| Formula | Space group | Method | Real permittivity ε′ at 633 nm | Imaginary part of the dielectric function at 633 nm |
|---|---|---|---|---|
| LaYGe3 | No. 63 | DFT (r2SCAN) | -2.0 | 17 |